With HSE06 ΔSCF on r²SCAN+rVV10 geometries, we obtain for an O atom (in C4FeO4; bonded to C; 2.7 Å above the adsorbate-free surface's top heavy atom; one of 2 alike) of the adsorbed product of the step Fe(CO)5 → Fe(CO)4* + CO on hydroxylated α-Al₂O₃(0001) slab carrying 15.3 bridging OH groups per square nanometer of surface (coverage = 0.73/nm2) (remark: its lab check passed, but had no case like this; the product may have lower forms; less sure, as electrons probably drifted into a level that the hole pulls down) an O 1s binding energy (referenced to the vacuum level of the adsorbate-free surface, calibrated to one measured line) of 538.03 eV and a ΔBE(O 1s) vs. the substrate peak of 3.88 eV.